Relaxed structures from a DFT study of the aqueous oxidation of the Si-H bond of SiF3-H by peracetic acid with HF; 3 further explicit waters, its parts already together, multistep oxidation

They can include metastable forms and fragments. Learned potentials proposed many of the starting structures.

The reactants' complex (2 C, 4 F, 12 H, 6 O and 1 Si atoms, singlet), relaxed in B3LYP-D4 in a continuum of water:
25
pbc="F F F"
F 2.595 1.933 -0.663
Si 1.07 2.038 -0.187
F 0.762 3.601 -0.193
F 0.24 1.38 -1.375
H 0.941 1.431 1.118
O -1.044 -2.072 -0.39
O -0.148 -1.967 -1.499
C 1.067 -1.491 -1.157
C 1.987 -1.481 -2.338
O 1.355 -1.128 -0.033
F -1.539 2.09 0.667
O -2.611 -0.004 -0.714
O -1.432 1.046 2.788
O 0.047 -1.103 2.435
H -1.641 -1.262 -0.527
H 2.775 -2.23 -2.157
H 1.464 -1.716 -3.272
H 2.463 -0.492 -2.401
H -1.49 1.645 1.645
H -2.229 0.794 -0.285
H -2.705 0.23 -1.65
H -0.977 1.608 3.436
H -0.86 0.222 2.676
H -0.476 -1.909 2.566
H 0.383 -1.163 1.512

The products' complex (2 C, 4 F, 12 H, 6 O and 1 Si atoms, singlet), relaxed in B3LYP-D4 in a continuum of water:
25
pbc="F F F"
F 0.15 0.008 -2.483
Si -0.067 -1.271 -1.437
F 0.414 -2.409 -2.555
F 1.518 -1.132 -0.828
H -1.513 0.07 0.103
O -0.547 -0.101 -0.088
O 0.932 2.035 0.307
C 2.161 2.079 0.238
C 2.966 3.296 0.571
O 2.892 1.043 -0.138
F -1.685 -1.456 -1.786
O -2.551 -2.584 1.078
O -0.307 -2.651 -0.182
O -3.1 0.109 0.569
H -0.001 0.73 0.051
H 3.642 3.061 1.408
H 2.308 4.13 0.842
H 3.593 3.568 -0.291
H -2.464 -2.749 2.03
H 2.336 0.254 -0.366
H -2.855 -1.65 0.999
H 0.419 -2.757 0.454
H -1.186 -2.647 0.348
H -3.743 0.3 -0.134
H -3.313 0.723 1.29

An intermediate (2 C, 4 F, 12 H, 6 O and 1 Si atoms, singlet), relaxed in B3LYP-D4 in a continuum of water:
25
pbc="F F F"
F 2.614 2.098 0.277
Si 1.124 2.109 1.07
F 1.558 0.824 1.98
F 0.358 1.731 -0.338
H 1.306 3.497 1.517
O -1.067 -1.753 -1.583
O 0.236 -1.339 -2.004
C 1.164 -1.425 -1.025
C 2.508 -1.005 -1.533
O 0.918 -1.79 0.107
F -0.434 2.097 1.867
O -2.084 0.694 -1.183
O -2.318 0.39 1.391
O -1.361 -1.913 1.628
H -1.524 -0.87 -1.483
H 3.237 -1.788 -1.278
H 2.503 -0.824 -2.614
H 2.792 -0.083 -1.002
H -1.615 1.046 1.669
H -1.295 1.269 -1.151
H -2.719 1.119 -1.782
H -1.92 -0.576 1.536
H -2.39 0.511 0.389
H -1.013 -2.089 2.517
H -0.577 -1.929 1.026

An intermediate (2 C, 4 F, 12 H, 6 O and 1 Si atoms, singlet), relaxed in B3LYP-D4 in a continuum of water:
25
pbc="F F F"
F -0.971 0.231 -2.279
Si -1.836 0.33 -0.848
F -1.981 -1.393 -0.805
F -1.588 2.106 -0.901
H -2.382 0.483 0.532
O -0.177 0.214 0.123
O 0.879 -0.534 -0.502
C 2.018 0.144 -0.617
C 3.103 -0.697 -1.209
O 2.164 1.312 -0.272
F -3.314 0.507 -1.636
O 0.384 3.04 0.256
O -0.312 -0.939 2.334
O -1.938 -2.684 1.547
H 1.097 2.313 0.082
H 3.917 -0.774 -0.471
H 2.747 -1.698 -1.479
H 3.496 -0.179 -2.097
H -1.543 -3.565 1.449
H -0.465 2.713 -0.226
H 0.681 3.869 -0.165
H -0.985 -1.714 2.112
H -0.718 -0.368 3.011
H -2.029 -2.326 0.631
H -0.248 -0.389 1.433

An intermediate (2 C, 4 F, 12 H, 6 O and 1 Si atoms, singlet), relaxed in B3LYP-D4 in a continuum of water:
25
pbc="F F F"
F 1.256 2.425 -1.628
Si 0.246 1 -2.091
F -0.99 1.681 -1.184
F -0.779 -0.366 -2.433
H 1.451 0.311 -2.636
O 0.943 0.201 -0.526
O 0.27 0.357 0.752
C 0.48 1.487 1.345
C -0.059 1.598 2.719
O 1.103 2.454 0.82
F -0.2 1.768 -3.51
O -1.022 -2.455 -0.961
O 1.437 -2.483 -0.325
O -2.14 -1.546 1.158
H -1.496 -2.141 -0.103
H -0.778 2.432 2.741
H -0.538 0.664 3.032
H 0.775 1.851 3.393
H 1.283 2.399 -0.206
H -0.999 -1.659 -1.572
H -0.028 -2.599 -0.707
H -2.194 -2.181 1.89
H 2.028 -2.84 -1.008
H 1.477 -1.501 -0.421
H -1.525 -0.857 1.462

An intermediate (2 C, 4 F, 12 H, 6 O and 1 Si atoms, singlet), relaxed in B3LYP-D4 in a continuum of water:
25
pbc="F F F"
F -1.067 1.2 -1.926
Si -1.929 1.146 -0.416
F -2.33 2.718 -0.603
F -2.629 1.075 1.103
H -2.811 0.104 -0.958
O -0.329 0.84 0.206
O -0.153 0.806 1.622
C -0.259 -0.439 2.141
C -0.054 -0.402 3.623
O -0.511 -1.423 1.478
F 2.733 0.055 -2.389
O 2.155 1.568 -0.647
O -0.251 -2.487 -1.048
O 0.336 -0.807 -2.791
H 2.501 0.749 -1.623
H 0.589 -1.246 3.91
H 0.38 0.548 3.956
H -1.039 -0.539 4.097
H 1.296 -0.53 -2.691
H 2.134 2.487 -0.964
H 1.228 1.353 -0.372
H 0.419 -3.182 -0.939
H -0.322 -2.041 -0.172
H -0.212 -0.012 -2.538
H 0.126 -1.543 -2.057
